Calculated properties

Cs2KRh(CN)6 (P21/c) | HSE06 + spin-orbit coupling | effective density of valence states at 300 K: 2.1e+21 per cm³
BaCu2MnCl8 (C2/m) | r2SCAN+U+rVV10 | effective density of valence states at 300 K: 9.5e+19 per cm³ | distance to the next valence band of its spin: 0.10 eV | distance to the valence top of the other spin: 0.41 eV